Formula	Case	Functional	Remark	pre-modification mean ICOHP of intact back bonds to Al for lifted surface Al coordinated by 6 added F [eV]	Post-modification mean ICOHP of intact back-bonds to Al, for lifted surface Al bonded to 6 added F [eV]
F/Al(110) with 26.7 F atoms nm⁻² adsorbed on the originally clean surface	A = 0.90 nm² per surface cell	r²SCAN+rVV10	a rebuilt layer, which a real surface needn't reach; from a provisional projection	-2.69	-0.73